Calculated properties

PBEsol on HSE06 geometries run on magnesium oxide, complex formed by a vacant O site and a B-on-Mg substitution (VO–BMg), charge 0, spin 1/2, about Cs symmetry, nucleus: O with 6 Mg at 2.09 to 2.18 Å, 4.55 Å from the atom with the most spin, mean of 2 alike finished: ¹⁷O hyperfine coupling (Axx + Ayy + Azz)/3 = -16.2 MHz, anisotropic ¹⁷O hyperfine coupling constant b (A∥ = a + 2b) = -1.33 MHz, ¹⁷O CQ = -0.53 MHz, spin-up minus spin-down electron count in the atom's Voronoi cell = 0.011 electrons